Computed values

[HSE06-D3(BJ)//r2SCAN+rVV10] Si(100)-2×1 saturated with coadsorbed NH2 and H (one pair per dimer, all NH2 on one side of the row), reaction N-H* + Sn(NMe2)4 → N-Sn(NMe2)3* + HNMe2 (first ligand exchange), slab area 1.18 nm² per cell (remark: not checked against measurements): ΔE_ads of the pre-reaction complex (negative when bound) = -0.88 eV, ΔE_rxn (separated reactants → separated products) = -0.70 eV, final-state energy with the by-product desorbed, referenced to the isolated reactants (best site found) = -0.86 eV, reaction energy from isolated reactants to adsorbed products (before desorption) = -0.82 eV, E_des of the gas-phase product = 0.12 eV
[PBE0-D3(BJ)/SMD//B3LYP-D4] NH3-assisted hydrolysis of the Ge–Si bond in the SiGe cluster model Ge(SiH3)2(OH)-SiH3 in aqueous solution, associative pathway, 3 additional explicit waters, etchant concentration 1 mol/L (remark: this method missed its lab check): reactant-complex free energy at 25 °C, referenced to the free reactants = 11.6 kJ/mol, ΔG(INT1, adduct) at 25 °C relative to separated reactants = 47.9 kJ/mol, second-intermediate free energy referenced to the free reactants (bond broken, entering group bonded to the centre, 25 °C) = 114.9 kJ/mol, G(TS3, H transfer) − G(isolated reactants) at 25 °C = 117.2 kJ/mol, ΔG(separated reactants → product complex) at 25 °C = 17.6 kJ/mol
[HSE06 + transition-state theory with a kT/h prefactor] SiO2/Si(001) interface (model 2), Si dangling bond (backed by three Si, a model of the Pb1 centre) near the interface, 1.1 Å into the Si from interface 2, total charge +1, reaction: Si-H → H in one of that atom's back bonds (remark: one path at one site in one model; this method missed its lab check): common logarithm of the zero-point-corrected back-reaction rate in s⁻¹ at 125 °C = 8.3, common logarithm of the zero-point-corrected back-reaction rate in s⁻¹ at 400 °C = 10.4
[r2SCAN on HSE06 geometries] wurtzite AlN, Ca_Al–v_N pair, charge -1, spin 1/2, about C1 symmetry, nucleus: N with 4 Al at 1.88 Å, 1.88 Å from the atom with the most spin (remark: in a test radical the isotropic part was over 25% off the all-electron value): isotropic hyperfine parameter A_iso of ¹⁴N = 17.2 MHz, axial part b of the ¹⁴N hyperfine interaction (A∥ = a_iso + 2b) = 1.74 MHz
[r2SCAN+rVV10] Ru/o-Hf0.5Zr0.5O2/Ru stack in short circuit ((111)-oriented Pca2_1 film, (0001)-oriented metal), 6 cation planes thick, ordered alloy, hcp Ru strained to fit the film, abrupt single-domain model, polarization counted from cubic fluorite, with V in place of all the outermost cations and 1/2 O added for each outermost cation at its top interface, polarized away from the top interface, at the interface that the polarization points away from (remark: not checked against measurements; the film reconstructed here): areal density of contacts between oxygen in the film and ruthenium in the electrode = 11.0 per nm², shortest O(film)–Ru(electrode) distance = 1.92 Å, average length of interfacial contacts between O atoms of the film and Ru atoms of the electrode = 2.01 Å, areal density of contacts between vanadium in the film and ruthenium in the electrode = 13.3 per nm², shortest V(film)–Ru(electrode) distance = 3.50 Å, ⟨d⟩ of V(film)–Ru(electrode) contacts = 3.53 Å
[r2SCAN-D4//ωB97X-D3(BJ)] gas-phase dissociation AlCl2(hmds) → AlCl(hmds) + Cl, hmds: bis(trimethylsilyl)amido (remark: not checked against measurements): BDE at 0 K = 5.06 eV
[RPBE ΔSCF on r2SCAN+rVV10 geometries] bare Cu(111), C atom (bonded to 3 H and O; one of 4 alike) of intact adsorbed Ti(OMe)4, coverage 1.14 per nm² (remark: its lab check passed, but had no case like this; the hole is probably overscreened in this small cell; a charge-transfer final state, so the main line may lie higher): E_B(C 1s) (E_F = 0, calibrated to one experimental line) = 286.85 eV
[HISS] anatase TiO2 in I41/amd, Zn on Ti's site, net spin 2 μB at charge +2 and 1 μB at charge +1 (remark: the same atoms are lower as another defect; the host itself traps this carrier about as well; this method missed its lab check): trap level E_t − E_v (2+/1+) = 1.13 eV, trap depth E_c − E_t (2+/1+) = 3.33 eV